At the r²SCAN level, HfTiPt6 [P4/mmm] shows a reflectance (450 nm) of 60 %, a reflectance (550 nm) of 61 %, a reflectance (633 nm) of 59 % and a reflectance (650 nm) of 59 %.

According to r²SCAN, MnPd4Ag [C2/m] has a mean Bader basin volume (Mn) of 11.2 Å³, a mean Bader basin volume (Pd) of 16.2 Å³ and a mean Bader basin volume (Ag) of 15.6 Å³.

At the r²SCAN level, the 119Sn Mössbauer spectrum of U2In3Sn3 [Pmmm] shows a mean isomer shift against CaSnO3 or SnO2 of 2.25 mm/s.

At the r2SCAN+U level, LaCeO2Cl2 [P4mm] shows a nearest neighbours (Ce–O) of 2.37 Å, a nearest neighbours (La–O) of 2.39 Å, a nearest neighbours (La–Cl) of 3.16 Å and a nearest neighbours (Ce–Cl) of 3.17 Å.

At the r²SCAN level, Mn4Co8Ga3Ge [R-3m] shows a field gradient Vzz (Ge) of -0.38 ×10²¹ V/m², a field gradient's asymmetry (Ge) of 0.00, a quadrupole coupling size (Ge) of 1.82 MHz and a highest NQR line (Ge) of 0.303 MHz.

At the HSE level, CoTaNbO6 [P4_2nm] shows a computed band gap of 3.5 eV.

According to r2SCAN+rVV10, BaSr8As6 [R-3] has a mean Bader basin volume (Ba) of 29.0 Å³, a mean Bader basin volume (Sr) of 21.9 Å³ and a mean Bader basin volume (As) of 48.7 Å³.

According to r²SCAN, Pt6Cu5As [Immm] has a volume of 14 Å³/atom.

According to r²SCAN, Y2NiZn [Amm2] has a plasma frequency of 3.37 eV, a rms Fermi velocity of 3.33 ×10⁵ m/s, a resistivity times mean free path of 15.5 ×10⁻¹⁶ Ω m², a lowest plasma frequency of 2.89 eV, a highest plasma frequency of 3.91 eV and a resistivity times mean free path along best axis of 11.9 ×10⁻¹⁶ Ω m².

According to r2SCAN+U, tripotassium hexafluorocobaltate (K3CoF6) [C2/m] has an electron density of states mass of 27 m_e, an effective density of conduction states at 300 K of 3.6e+21 per cm³, a distance to the next conduction band of its spin of 0.19 eV, a hole density of states mass of 24 m_e, an effective density of valence states at 300 K of 2.9e+21 per cm³ and a distance to the next valence band of its spin of 0.06 eV.

According to HSE, Ni3PdO [Pm-3m] has a sizes of the largest moments within atomic spheres (Ni) of 0.80 μB, a sizes of the largest moments within atomic spheres (Pd) of 0.25 μB and a sizes of the largest moments within atomic spheres (O) of 0.12 μB.

At the r²SCAN level, BaMg3(CO3)4 [R32] shows a quadrupole coupling size (Mg) of 2.63 MHz and a highest NQR line (Mg) of 0.771 MHz.